Calculated properties

With r²SCAN+rVV10, we obtain for MoZn in Amm2 a volume per atom of 14.8 Å^3/atom.